Computed values

InN<sub>3</sub>Sc<sub>4</sub> (#194) was studied in r²SCAN, where its ΔH<sub>f</sub> equals -1.78 eV/atom. Np<sub>3</sub>Si<sub>5</sub> (#189) was studied in r²SCAN, where its ΔH<sub>f</sub> equals -0.55 eV/atom. Within r2SCAN+rVV10, AgMgGaTe3 (Cm) is found to have a ΔH<sub>f</sub> of -0.51 eV/atom. ThZr2Fe9 (R-3m) was studied in r²SCAN, where its ΔH<sub>f</sub> equals -0.11 eV/atom. ScPdGe (P-62m) was studied in r²SCAN, where its ΔH<sub>f</sub> equals -0.97 eV/atom. CuLa<sub>2</sub>O<sub>16</sub>RbW<sub>4</sub> (#1) was studied in HSE06, where its ΔH<sub>f</sub> equals -2.41 eV/atom. AsInSe (#156) was studied in r²SCAN, where its ΔH<sub>f</sub> equals -0.39 eV/atom. Within r²SCAN, delta3-molybdenum mononitride is found to have a ΔH<sub>f</sub> of -0.52 eV/atom. Measurements on MoN (phase not stated) find a formation enthalpy of -70 kJ/mol. Hf<sub>3</sub>N<sub>2</sub>Sc (#164) was studied in revTPSS, where its ΔH<sub>f</sub> equals -1.28 eV/atom. magnesium gallium selenide (#82) was studied in r²SCAN, where its ΔH<sub>f</sub> equals -0.94 eV/atom. BrCl<sub>3</sub>La<sub>4</sub> (#139) was studied in r2SCAN+rVV10, where its ΔH<sub>f</sub> equals -1.75 eV/atom. BiNb<sub>2</sub>O<sub>6</sub> (#12) was studied in r²SCAN, where its ΔH<sub>f</sub> equals -2.41 eV/atom.